Calculations on Al3 Mo4 in P6/mmm with PET-MAD-S 1.6 (machine-learned potential) yield a bulk modulus K of 185 GPa.
With MACE-MPA-0 (machine-learned potential), we obtain for Mn1 Ta2 Ti3 in R3̄m a bulk modulus K of 168 GPa.
Calculations on Au1 O2 Sc1 in R3̄m with LDA yield a bulk modulus K of 165 GPa.
With vdW-DF-cx, we obtain for Al1 Co1 Li1 V1 in F4̄3m a bulk modulus K of 144 GPa.